Calculated properties

With r2SCAN+rVV10, we obtain for P₂Ta [#12] a −ε′/ε″ (1064 nm) of 0.00, a reflectivity R(λ = 1064 nm) of 44 %, a daylight transmittance at a film thickness of 10 nm of 23 % and a polarization-dependent reflectance difference (1064 nm) of 7 points.